Computed values

* carborundum (No. 186), Be_Si at the Si core of the basal-plane 30° Shockley partial dislocation, 4H polytype, Burgers vector 1/3⟨1-100⟩, line along ⟨11-20⟩, glide plane (0001), core structure: glide set, with its core atoms paired along the line, one defect per 12.3 Å of line: HSE06 on r2SCAN geometries (remark: not checked against measurements) most stable charge state (at the core, Fermi level at mid-gap) 0.00 e, most stable charge state (in the bulk, Fermi level at mid-gap) -2 e, transition level above the bulk valence band (0/-1, at the core) 2.38 eV, transition level above the bulk valence band (-1/-2, at the core) 2.61 eV, transition level above the bulk valence band (0/-1, in the bulk) 0.26 eV, transition level above the bulk valence band (-1/-2, in the bulk) 1.12 eV
* germanium (No. 227), undissociated screw dislocation with interstitial Cl at its core,, Burgers vector 1/2⟨110⟩, line along ⟨110⟩, core structure: glide set, reconstructed with a double period, one defect per 16.1 Å of line: HSE06 on r2SCAN geometries (remark: not checked against measurements; an electronic state is unsure) most stable charge state (at the core, Fermi level 48% of the way up the gap) 1 e, most stable charge state (in the bulk, Fermi level 48% of the way up the gap) 1 e
* Si (Fd-3m), interstitial Ga at the Frank partial of interstitial type, Burgers vector 1/3⟨111⟩, line along ⟨110⟩, fault plane (111), core structure: 5/7 ring, with every atom fourfold, one defect per 15.4 Å of line: HSE06 on r2SCAN geometries (remark: not checked against measurements) most stable charge state (at the core, Fermi level at mid-gap) 1 e, most stable charge state (in the bulk, Fermi level at mid-gap) 1 e, transition level above the bulk valence band (+1/-1, at the core) 0.60 eV